Calculated properties

Crystal, System, Theory, Remark, a-axis lattice parameter [Å]
"sphalerite-structure GaN:(Zn,Mo) with 6.25 at.% Zn and 2.08 at.% Mo relative to all cations", "fully relaxed, single Ga₄₄Zn₃MoN₄₈ SQS", PBEsol, not checked against measurements, 4.509